Computed values

Formula  Symmetry  System  Functional  Remark  Lowest stable charge [e]
YAG (Y3Al5O12)  Ia-3d  Zn on Al's site, on the 24d site with 4 O neighbours at a mean 1.77 Å  DFT-HSE06  a further charge may be stable; not checked against measurements  -1
B-Ta2O5  C2/c  Cu_Ta center  DFT-HSE06  a charge may not be stable; this method missed its lab check  -4
1T-HfS2  P-3m1  Cl_i center  r2SCAN+rVV10 with HSE06 band edges  a lower state may be missing  -1
Zn2SnO4  P4122  Au on Zn's site, on the 4c site with 4 O neighbours at a mean 1.99 Å  DFT-HSE06  a further charge may be stable  -1
wurtzite AlN  P6_3mc  Au_i center  DFT-HSE06  a lower state may be missing; a further charge may be stable; this method missed its lab check  -1
cubic Y2O3  Ia-3  Au on Y's site, on the 24d site with 6 O neighbours at a mean 2.28 Å  DFT-HSE06  a further charge may be stable  -2
zinc blende AlSb  -  N_Sb center  DD-RSH-CAM  a charge may not be stable  -2
Dy2O3  Ia-3  Cl_i center  DD-RSH-CAM  a lower state may be missing; the guest may have taken a host atom's site; this method missed its lab check  -1
ferroelectric NbLiO3  -  Cu_Li center  r2SCAN with HSE06 band edges  a further charge may be stable; this method missed its lab check  0.00
cristobalite-like GeSe2  I-42d  N_Se center  DD-RSH-CAM  a lower state may be missing; a further charge may be stable; this method missed its lab check  -1
Al7BN8  Cm  Be_B center, atomically ordered alloy  DD-RSH-CAM  a lower state may be missing; a further charge may be stable; this method missed its lab check  -1
zinc blende InAs  F-43m  Sn_As center  DD-RSH-CAM  a charge may not be stable; this method missed its lab check  -1
rhombohedral Sb2Te3  -  Ga_Sb center  r2SCAN+rVV10 with HSE06 band edges  a further charge may be stable; a charge may not be stable; this method missed its lab check  -2
ZnInGaO4  R3m  Er on In's site  DD-RSH-CAM  -  0.00
2H-MoSe2  P6_3/mmc  Re_Mo center  DD-RSH-CAM  a charge may not be stable  -1
beta-Si3N4  -  Al_i center  DFT-HSE06  a lower state may be missing; a charge may not be stable; a further charge may be stable; the carriers may be the host's own; this method missed its lab check  -5
HfSiO4  I41/amd  Ge on Hf's site  DFT-HSE06  a further charge may be stable  -2
ScAl7N8  Cm  Be on Al's site, an ordered alloy, on the 2a site with 4 N neighbours at a mean 1.91 Å  DD-RSH-CAM  this method missed its lab check  -1
zinc blende SiC  -  Hf_C center  r2SCAN with HSE06 band edges  -  0.00
alpha-Ga2O3  R-3c  Cu on Ga's site  DD-RSH-CAM  this method missed its lab check  -1
rutile SnO2  P42/mnm  Ni on Sn's site  DFT-HSE06  this method missed its lab check  -2
zircon (ZrSiO4)  -  Gd_Si center  DFT-HSE06  not checked against measurements  -1
ordered Hf0.5Zr0.5O2  Cmmm  Y_Hf center  DFT-HSE06  a lower state may be missing; a further charge may be stable; not checked against measurements  -1
rhombohedral MoS2  -  Al_i center  r2SCAN+rVV10 with HSE06 band edges  a lower state may be missing  0.00